Computed values

Sc3PbB (Pm-3m), electrons
functional: HSE06 + spin-orbit coupling
Seebeck coefficient at 300 K (doping 1e+18 per cm³): 15 μV/K
Seebeck coefficient at 300 K (doping 1e+19 per cm³): 14 μV/K
Seebeck coefficient at 300 K (doping 1e+20 per cm³): 5 μV/K
Seebeck coefficient at 300 K (doping 1e+21 per cm³): -27 μV/K

Nb2Co2Pt (P4/mbm, #127)
functional: r2SCAN + spin-orbit coupling
orbital moments (spins along c, Co): 0.021 μB
orbital moments (spins along a, Co): 0.028 μB

KCrO3Cl (P21/c, #14), hole-type charge carriers
functional: HSE06 + spin-orbit coupling
remark: The holes are so heavy that they may hop rather than move in bands, which the calculation assumes
highest power factor over relaxation time (300 K): 9.1 ×10¹⁰ W/(m K² s)
highest power factor over relaxation time (600 K): 8.3 ×10¹⁰ W/(m K² s)
highest power factor over relaxation time (900 K): 7.5 ×10¹⁰ W/(m K² s)

Ca8ZnAl2 (C2/m, #12)
functional: r2SCAN
quadrupole coupling size (Al): 4.58 MHz
highest NQR line (Al): 1.25 MHz

Sc6InSn (P4/mmm, #123)
functional: PBEsol
resistivity at 300 K (a): 41 μΩ cm
resistivity at 300 K (c): 46 μΩ cm

La2ZrS5 (Pnma)
functional: r2SCAN + spin-orbit coupling
undoped Seebeck coefficient with scattering by density of states (600 K): 308 μV/K

double perovskite Ba2YSbO6, vacancy on the yttrium sublattice
functional: r2SCAN with HSE06 band edges
unpaired electrons (charge 0): 1
unpaired electrons (charge -1): 0.00

SrCaIrO6 (P-31c, #163), 193Ir Mössbauer effect
functional: r2SCAN
quadrupole splitting (Ir): 1.00 mm/s
field gradient Vzz (Ir): 6.52 ×10²¹ V/m²
field gradient's asymmetry (Ir): 0.00

Ba2YTiO6 (Fm-3m, #225)
functional: r2SCAN
spin wave stiffness: 700 meV Å²
exchange stiffness: 1.9 pJ/m

Sr5Te4S (I4/mmm)
functional: HSE06 + spin-orbit coupling
undoped conductivity over relaxation time (a, 900 K): 1.1e-05 ×10¹⁸ per Ω m s
undoped conductivity over relaxation time (c, 900 K): 5.6e-06 ×10¹⁸ per Ω m s

MgSb (Pnma, #62)
functional: r2SCAN+rVV10
daylight through a 10 nm film: 48 %

TiFeRhSn (F-43m, #216)
functional: r2SCAN + spin-orbit coupling
orbital moments (spins along c, Fe): 0.038 μB
orbital moments (spins along c, Rh): 0.016 μB
orbital moments (spins along a, Fe): 0.041 μB
orbital moments (spins along a, Rh): 0.007 μB